First-principles data

formula; method; remark; log₁₀ of the rate coefficient in cm³ molecule⁻¹ s⁻¹ at 100 °C in the high-pressure limit; log₁₀ of the rate coefficient in cm³ molecule⁻¹ s⁻¹ at 200 °C in the high-pressure limit; log₁₀ of the rate coefficient in cm³ molecule⁻¹ s⁻¹ at 300 °C in the high-pressure limit; log₁₀ of the rate coefficient in cm³ molecule⁻¹ s⁻¹ at 400 °C in the high-pressure limit
gas-phase ligand-exchange reaction WH(O)F3 + BH3 → WH2(O)F2 + BH2F; transition-state theory with Eckart tunneling on PW6B95-D3(BJ)//ωB97X-D3(BJ); "not checked against measurements; in ωB97M-V at 300 °C it's limited by collisions, so only an upper bound; overstated, as the saddle lies below the reactants"; -9.2; -9.2; -9.2; -9.3